* CFe$_{2}$Ge$_{2}$Hf$_{2}$ (C2/m): r²SCAN Hf-5d N(E$_{F}$) per eV per Hf atom 0.36, Fe-3d N(E$_{F}$) per eV per Fe atom 0.40, Ge-4s N(E$_{F}$) per eV per Ge atom 0.008, Ge-4p N(E$_{F}$) per eV per Ge atom 0.090, C-2p N(E$_{F}$) per eV per C atom 0.072